Q: What does DFT-PBE give for a sheet of LaTe3?
A: The lattice constant a is 4.430 Å and the height between the outermost atoms is 9.572 Å.